Calculated properties

Crystal; Case; Functional; Remark; Result
amorphous oxide of Ga and Zn in the atomic ratio 1:2; "Zn atom (bonded to 4 O; 3.62 Å from the defect) at interstitial H (charge -1; as a hydroxyl; nearest metals Ga at 2.4 Å, Zn at 2.4 Å, Zn at 2.5 Å, Zn at 2.6 Å and Zn at 2.7 Å)"; HSE06 on r2SCAN geometries; "such values missed their lab check; a learned potential made the glass; metals trap two of the electrons, and in HSE06 such forms are almost never as stable as charge +1; the sign means little, as η is near 1"; electric quadrupole interaction constant C_Q(⁶⁷Zn) -13.0 MHz
amorphous In-Zn oxide (In:Zn = 1:5); Zn atom (bonded to 4 O at 1.93 to 2.08 Å), defect-free, quenched sample 4; r²SCAN; "such values missed their lab check; a learned potential made the glass; the sign means little, as η is near 1"; "electric quadrupole interaction constant C_Q(⁶⁷Zn) 23.6 MHz; electric-field-gradient (EFG) asymmetry η 0.93"
amorphous oxide of In and Zn in the atomic ratio 1:2; "Zn atom (bonded to 4 O; 3.63 Å from the defect) at an O vacancy holding one H (charge +1; as H on metal; the missing O was bonded to 2 In and 2 Zn; nearest metals Zn at 1.9 Å, In at 2.1 Å, In at 2.2 Å, Zn at 2.7 Å and Zn at 3.4 Å)"; LAK on r2SCAN geometries; "such values missed their lab check; a learned potential made the glass; includes a lasting rearrangement of the glass"; electric quadrupole interaction constant C_Q(⁶⁷Zn) 13.3 MHz
amorphous oxide of In and Zn in the atomic ratio 1:1; Zn atom (bonded to 4 O at 1.95 to 2.00 Å) (the higher in coupling of 2 such), defect-free, quenched sample 7; r²SCAN; "such values missed their lab check; a learned potential made the glass"; "electric quadrupole interaction constant C_Q(⁶⁷Zn) 17.2 MHz; electric-field-gradient (EFG) asymmetry η 0.86"
amorphous oxide with a metal composition of In:Ga:Zn = 3:2:1; Zn atom (bonded to 4 O at 1.88 to 2.01 Å), defect-free, quenched sample 3; r²SCAN; "such values missed their lab check; a learned potential made the glass"; "electric quadrupole interaction constant C_Q(⁶⁷Zn) -23.2 MHz; electric-field-gradient (EFG) asymmetry η 0.39"
amorphous oxide with a metal composition of In:Ga:Zn = 1:1:4; "Zn atom (bonded to 4 O; 2.49 Å from the defect) at an O vacancy holding two H (charge +2; as one H on metal and a hydroxyl; the missing O was bonded to 2 In and 2 Zn; nearest metals In at 1.9 Å, Zn at 2.1 Å, Zn at 2.2 Å, Ga at 3.1 Å and In at 3.2 Å)"; HSE06 on r2SCAN geometries; "such values missed their lab check; a learned potential made the glass"; electric quadrupole interaction constant C_Q(⁶⁷Zn) 19.4 MHz
amorphous In-Ga-Zn oxide (In:Ga:Zn = 2:1:3); Zn atom (bonded to 4 O at 1.88 to 2.03 Å), defect-free, quenched sample 5; r²SCAN; "such values missed their lab check; a learned potential made the glass"; "electric quadrupole interaction constant C_Q(⁶⁷Zn) 31.6 MHz; electric-field-gradient (EFG) asymmetry η 0.63"
InGaZnO₄ in the amorphous phase; "Zn atom (neighbours O at 1.96, 2.00 and 2.03 Å; H at 1.57 Å; nearest metal Zn at 2.72 Å; 1.57 Å from the defect) at an O vacancy with one H 2.3 Å away (charge +1; as H on metal; the missing O was bonded to 1 In, 1 Ga and 2 Zn; the metals nearest to the vacant site are Ga at 2.0 Å, Zn at 2.2 Å, Zn at 2.4 Å, In at 3.0 Å and Ga at 3.1 Å)"; HSE06 on r2SCAN geometries; "such values missed their lab check; a learned potential made the glass"; "electric quadrupole interaction constant C_Q(⁶⁷Zn) -19.2 MHz; electric-field-gradient (EFG) asymmetry η 0.72"
amorphous oxide of Ga and Zn in the atomic ratio 1:1; "Zn atom (bonded to 4 O; 3.97 Å from the defect) at an O vacancy holding one H (charge +1; as H on metal; the missing O was bonded to 2 Ga and 1 Zn; nearest metals Ga at 1.5 Å, Ga at 2.1 Å, Zn at 2.3 Å, Ga at 3.3 Å and Ga at 3.4 Å)"; r²SCAN; "such values missed their lab check; a learned potential made the glass"; "electric quadrupole interaction constant C_Q(⁶⁷Zn) -26.0 MHz; electric-field-gradient (EFG) asymmetry η 0.48"
amorphous oxide with a metal composition of In:Ga:Zn = 2:3:1; Zn atom (bonded to 5 O at 1.88 to 2.50 Å), defect-free, quenched sample 4; HSE06 on r2SCAN geometries; "such values missed their lab check; a learned potential made the glass"; electric quadrupole interaction constant C_Q(⁶⁷Zn) -24.2 MHz
amorphous oxide of In and Zn in the atomic ratio 1:3; "Zn atom (neighbours O at 1.92, 1.95 and 2.03 Å; H at 1.75 Å; nearest metal Zn at 2.96 Å; 1.75 Å from the defect) at an O vacancy holding one H (charge +1; as H on metal; the missing O was bonded to 4 Zn; nearest metals Zn at 1.9 Å, Zn at 2.0 Å, Zn at 2.1 Å, Zn at 2.7 Å and Zn at 3.4 Å)"; HSE06 on r2SCAN geometries; "such values missed their lab check; a learned potential made the glass"; "electric quadrupole interaction constant C_Q(⁶⁷Zn) -20.7 MHz; electric-field-gradient (EFG) asymmetry η 0.23"
amorphous oxide of Ga and Zn in the atomic ratio 1:5; "Zn atom (bonded to 3 O and 1 H; to 4 O without the defect; 1.90 Å from the defect) at an O vacancy holding one H (charge -1; as H on metal; the missing O was bonded to 2 Ga and 1 Zn; nearest metals Ga at 1.6 Å, Zn at 2.0 Å, Ga at 2.9 Å, Zn at 3.0 Å and Zn at 3.3 Å)"; r²SCAN; "such values missed their lab check; a learned potential made the glass; metals trap two of the electrons, and in HSE06 such forms are almost never as stable as charge +1"; "electric quadrupole interaction constant C_Q(⁶⁷Zn) 28.0 MHz; electric-field-gradient (EFG) asymmetry η 0.52"
amorphous In-Ga-Zn oxide (In:Ga:Zn = 2:1:2); "Zn atom (bonded to 4 O; 3.88 Å from the defect) at interstitial H (charge -1; as a hydroxyl; nearest metals Zn at 2.5 Å, In at 2.8 Å, In at 3.0 Å, In at 3.1 Å and Zn at 3.2 Å)"; r²SCAN; "such values missed their lab check; a learned potential made the glass; metals trap two of the electrons, and in HSE06 such forms are almost never as stable as charge +1"; "electric quadrupole interaction constant C_Q(⁶⁷Zn) -18.4 MHz; electric-field-gradient (EFG) asymmetry η 0.54"
amorphous oxide with a metal composition of In:Ga:Zn = 1:3:6; Zn atom (bonded to 5 O at 2.01 to 2.36 Å), defect-free, quenched sample 5; HSE06 on r2SCAN geometries; "such values missed their lab check; a learned potential made the glass"; electric quadrupole interaction constant C_Q(⁶⁷Zn) 16.8 MHz
amorphous Ga-Zn oxide (Ga:Zn = 5:1); "Zn atom (bonded to 4 O; 3.74 Å from the defect) at an O vacancy (charge 0; the missing O was bonded to 2 Ga and 1 Zn; nearest metals Zn at 1.6 Å, Ga at 1.7 Å, Ga at 1.7 Å, Ga at 3.2 Å and Ga at 3.7 Å)"; r²SCAN; "such values missed their lab check; a learned potential made the glass"; "electric quadrupole interaction constant C_Q(⁶⁷Zn) 15.9 MHz; electric-field-gradient (EFG) asymmetry η 0.65"
amorphous Ga-Zn oxide (Ga:Zn = 2:1); Zn atom (bonded to 4 O at 1.90 to 2.14 Å), defect-free, quenched sample 5; r²SCAN; "such values missed their lab check; a learned potential made the glass"; "electric quadrupole interaction constant C_Q(⁶⁷Zn) 29.1 MHz; electric-field-gradient (EFG) asymmetry η 0.80"
amorphous In-Ga-Zn oxide (In:Ga:Zn = 1:3:2); "Zn atom (with a share of the trapped electrons; neighbours O at 1.94 and 1.98 Å; nearest metal Ga at 2.43 Å; 1.22 Å from the defect) at an O vacancy with one H 3.9 Å away (charge -1; as H on metal; the missing O was bonded to 2 Ga and 1 Zn; the metals nearest to the vacant site are Zn at 1.2 Å, Ga at 1.8 Å, Ga at 2.2 Å, Zn at 3.1 Å and Zn at 3.6 Å)"; HSE06 on r2SCAN geometries; "such values missed their lab check; a learned potential made the glass; metals trap two of the electrons, and in HSE06 such forms are almost never as stable as charge +1; includes a lasting rearrangement of the glass"; "electric quadrupole interaction constant C_Q(⁶⁷Zn) 45.9 MHz; electric-field-gradient (EFG) asymmetry η 0.27"
amorphous oxide with a metal composition of In:Ga:Zn = 5:1:6; Zn atom (bonded to 4 O at 1.90 to 2.19 Å), defect-free, quenched sample 5; HSE06 on r2SCAN geometries; "such values missed their lab check; a learned potential made the glass; the sign means little, as η is near 1"; electric quadrupole interaction constant C_Q(⁶⁷Zn) -27.1 MHz
amorphous oxide with a metal composition of In:Ga:Zn = 1:2:1; "Zn atom (bonded to 3 O and 1 H; to 4 O without the defect; 2.21 Å from the defect) at interstitial H (charge -1; as H on metal; nearest metals Ga at 1.6 Å, Zn at 2.2 Å, Zn at 2.6 Å, Ga at 3.1 Å and Ga at 3.2 Å)"; r²SCAN; "such values missed their lab check; a learned potential made the glass; usually not the lowest form at this charge; includes a lasting rearrangement of the glass"; "electric quadrupole interaction constant C_Q(⁶⁷Zn) 37.7 MHz; electric-field-gradient (EFG) asymmetry η 0.88"